First-principles data

[the Boltzmann equation for a metal (r2SCAN, scaled by Ziman's formula, with PBEsol's spin-orbit correction)] Hf3Si2 [P4/mbm]: electrical resistivity due to phonon scattering at 77 K in the Ziman approximation, using r2SCAN with any correction for spin-orbit interaction = 5.94 uOhm cm
[the Boltzmann equation for a metal (r2SCAN, scaled by Ziman's formula, with PBEsol's spin-orbit correction)] ZrW2 [Fd-3m]: electrical resistivity due to phonon scattering at 77 K in the Ziman approximation, using r2SCAN with any correction for spin-orbit interaction = 1.73 uOhm cm
[the Boltzmann equation for a metal (r2SCAN, scaled by Ziman's formula, with PBEsol's spin-orbit correction)] HfTi₂N [C2/m, monoclinic], spin-orbit: if heavy: electrical resistivity due to phonon scattering at 77 K in the Ziman approximation, using r2SCAN with any correction for spin-orbit interaction = 7.57 uOhm cm
[the Boltzmann equation for a metal (r2SCAN, scaled by Ziman's formula, with PBEsol's spin-orbit correction)] Y2ZnTe [R-3m], spin-orbit: if heavy: electrical resistivity due to phonon scattering at 77 K in the Ziman approximation, using r2SCAN with any correction for spin-orbit interaction = 9.79 uOhm cm